| compound | symmetry | system | method | remark | result |
|---|---|---|---|---|---|
| α-alumina | R-3c | Te_O defect, total magnetization (μB): 0 for q = +6, 1 for q = +5 | HSE06 hybrid DFT | it has rearranged away from the named sites; the same atoms are lower as another defect; an unsure charge correction; such values missed their lab check | relaxation energy (charge +6, from the geometry of charge +5) 1.50 eV; Huang Rhys factor (charge +6, from the geometry of charge +5) 38; effective phonon energy (charge +6, along the +6/+5 configuration coordinate) 32 meV; relaxation energy (charge +5, from the geometry of charge +6) 2.05 eV; Huang Rhys factor (charge +5, from the geometry of charge +6) 64; effective phonon energy (charge +5, along the +6/+5 configuration coordinate) 27 meV |
| C-type yttrium oxide | - | Bi_Y defect, Y site surrounded by 6 O atoms averaging 2.28 Å away, m_tot(q = -3) = 1 μB, m_tot(q = -4) = 0 μB | HISS | one charge is never the lowest (negative U); it has rearranged away from the named sites; the same atoms are lower as another defect; such values missed their lab check | relaxation energy (charge -3, from the geometry of charge -4) 1.07 eV; Huang Rhys factor (charge -3, from the geometry of charge -4) 35; effective phonon energy (charge -3, along the -3/-4 configuration coordinate) 25 meV; relaxation energy (charge -4, from the geometry of charge -3) 1.17 eV; Huang Rhys factor (charge -4, from the geometry of charge -3) 39; effective phonon energy (charge -4, along the -3/-4 configuration coordinate) 25 meV |
| diamond cubic silicon | Fd-3m | nearest-neighbor Feᵢ–C_Si pair, N↑ − N↓ equivalent to 3 μB at q = +1 and 2 μB at q = 0, higher-lying local minimum at q = 0 | HSE06 hybrid DFT | the pair isn't bound at some charges; such values missed their lab check | relaxation energy (charge +1, from the geometry of charge 0) 0.09 eV; Huang Rhys factor (charge +1, from the geometry of charge 0) 4.0; effective phonon energy (charge +1, along the +1/0 configuration coordinate) 23 meV; relaxation energy (charge 0, from the geometry of charge +1) 0.06 eV; Huang Rhys factor (charge 0, from the geometry of charge +1) 3.1; effective phonon energy (charge 0, along the +1/0 configuration coordinate) 20 meV |
| rutile tin dioxide | - | Zn_Sn defect, total magnetization (μB): 1 for q = -1, 0 for q = -2 | HSE06 hybrid DFT | such values missed their lab check | relaxation energy (charge -1, from the geometry of charge -2) 0.79 eV; Huang Rhys factor (charge -1, from the geometry of charge -2) 23; effective phonon energy (charge -1, along the -1/-2 configuration coordinate) 26 meV; relaxation energy (charge -2, from the geometry of charge -1) 1.29 eV; Huang Rhys factor (charge -2, from the geometry of charge -1) 37; effective phonon energy (charge -2, along the -1/-2 configuration coordinate) 30 meV |
| carbon (C) | Fd-3m | Pt_C defect, N↑ − N↓ equivalent to 0 μB at q = 0 and 1 μB at q = -1, higher-lying local minimum at q = -1 | HISS | the spin is unsure; such values missed their lab check | relaxation energy (charge 0, from the geometry of charge -1) 0.17 eV; Huang Rhys factor (charge 0, from the geometry of charge -1) 4.1; effective phonon energy (charge 0, along the 0/-1 configuration coordinate) 41 meV; relaxation energy (charge -1, from the geometry of charge 0) 0.15 eV; Huang Rhys factor (charge -1, from the geometry of charge 0) 3.9; effective phonon energy (charge -1, along the 0/-1 configuration coordinate) 39 meV |
| bixbyite indium oxide | Ia-3 | Ru_In defect, In site surrounded by 6 O atoms averaging 2.18 Å away, m_tot(q = +1) = 2 μB, m_tot(q = 0) = 1 μB | r2SCAN meta-GGA | one charge would lose its carrier to a band; from an extrapolated curve; such values missed their lab check | relaxation energy (charge 0, from the geometry of charge +1) 0.51 eV; Huang Rhys factor (charge 0, from the geometry of charge +1) 9.8 |
| α-quartz silica | - | nearest-neighbor Hᵢ–P_Si pair, N↑ − N↓ equivalent to 1 μB at q = +1 and 0 μB at q = 0, higher-lying local minimum at q = 0 | HSE06 hybrid DFT | it has rearranged away from the named sites; one charge is never the lowest (negative U); such values missed their lab check | relaxation energy (charge +1, from the geometry of charge 0) 1.77 eV; relaxation energy (charge 0, from the geometry of charge +1) 2.05 eV |
| HfO2 | Pca21 | Mg on Hf's site, net spin 1 μB at charge +1 and 0 μB at charge 0, in a metastable form at charge 0 | DD-r2SCAN | the same atoms are lower as another defect; such values missed their lab check | relaxation energy (charge +1, from the geometry of charge 0) 1.29 eV; Huang Rhys factor (charge +1, from the geometry of charge 0) 37; effective phonon energy (charge +1, along the +1/0 configuration coordinate) 30 meV; relaxation energy (charge 0, from the geometry of charge +1) 1.51 eV; Huang Rhys factor (charge 0, from the geometry of charge +1) 39; effective phonon energy (charge 0, along the +1/0 configuration coordinate) 34 meV |
| monoclinic gallium oxide | - | Se_O defect, O site surrounded by 3 Ga atoms averaging 1.91 Å away, m_tot(q = +2) = 0 μB, m_tot(q = +1) = 1 μB | HSE06 hybrid DFT | a lower electronic state was found; one charge is never the lowest (negative U); such values missed their lab check | relaxation energy (charge +2, from the geometry of charge +1) 2.18 eV |
| magnesium oxide (MgO) | Fm-3m | Cu_Mg defect, total magnetization (μB): 1 for q = 0, 0 for q = -1 | r2SCAN meta-GGA | such values missed their lab check | relaxation energy (charge 0, from the geometry of charge -1) 1.28 eV; Huang Rhys factor (charge 0, from the geometry of charge -1) 18; effective phonon energy (charge 0, along the 0/-1 configuration coordinate) 63 meV; relaxation energy (charge -1, from the geometry of charge 0) 1.31 eV; Huang Rhys factor (charge -1, from the geometry of charge 0) 19; effective phonon energy (charge -1, along the 0/-1 configuration coordinate) 63 meV |
| zinc-blende gallium arsenide | F-43m | nearest-neighbor V_As–O_As pair, total magnetization (μB): 0 for q = 0, 1 for q = -1 | DD-r2SCAN | one charge is never the lowest (negative U); the same atoms are lower as another defect; such values missed their lab check | relaxation energy (charge 0, from the geometry of charge -1) 0.36 eV; Huang Rhys factor (charge 0, from the geometry of charge -1) 28; effective phonon energy (charge 0, along the 0/-1 configuration coordinate) 13 meV; relaxation energy (charge -1, from the geometry of charge 0) 0.35 eV; Huang Rhys factor (charge -1, from the geometry of charge 0) 25; effective phonon energy (charge -1, along the 0/-1 configuration coordinate) 13 meV |
| 3C-SiC | F-43m | Au on Si's site, net spin 3 μB at charge 0 and 2 μB at charge -1 | DD-r2SCAN | the spin is unsure; such values missed their lab check | relaxation energy (charge 0, from the geometry of charge -1) 0.26 eV; Huang Rhys factor (charge 0, from the geometry of charge -1) 6.0; effective phonon energy (charge 0, along the 0/-1 configuration coordinate) 35 meV; relaxation energy (charge -1, from the geometry of charge 0) 0.25 eV; Huang Rhys factor (charge -1, from the geometry of charge 0) 5.5; effective phonon energy (charge -1, along the 0/-1 configuration coordinate) 35 meV |